{"formula": "AlN", "sg": "P63mc, hexagonal", "case": "WZ, isotropic in-plane tensile strain in (11-20), out-of-plane σ_zz = 0", "xc": "RPBE", "remark": "not checked against measurements", "biaxial σ_ideal (true stress, first peak) [GPa]": 35.9, "biaxial ε_eng at σ_peak [%]": 16}
{"formula": "SiO2", "sg": "P3121, trigonal", "case": "low-quartz structure, stretched by the same strain along both in-plane axes of (11-20), thickness free to change", "xc": "PBEsol", "remark": "not checked against measurements; in r2SCAN an instability sets in before the peak; the crystal gives way abruptly", "biaxial σ_ideal (true stress, first peak) [GPa]": 40.2, "biaxial ε_eng at σ_peak [%]": 26}